First-principles data

PBE+D3(BJ) gives an isolated sheet of cadmium zinc chloride CdZnCl$_{4}$ in C2/m (N = 2 layers) a cleavage energy of 0.21 J/m^2.
PBEsol predicts that the cadmium mercury telluride Cd$_{4}$HgTe$_{5}$ in R3m (remark: without LO-TO splitting) has a top zone-centre optical mode of 158 cm⁻¹.
PBE predicts that the point defect Si$_{\mathrm{As}}$ (8-fold site) in cesium copper arsenide CsCu$_{4}$As$_{3}$ in P4/mmm (on 1 of 12 sublattice sites) has a lattice parameter a of 4.112 Å, a c of 10.09 Å, a mean distance between the dopant and its 8 nearest neighbours of 2.423 Å and a lattice volume change on a per-atom basis of -0.706 %.
PBEsol gives the intermetallic In$_{6}$Sn(100) surface in C2/m (11.2-Å-thick slab) a density of electronic states g(E) within roughly 0.2 eV on either side of the Fermi level of 0.580 states/eV per atom.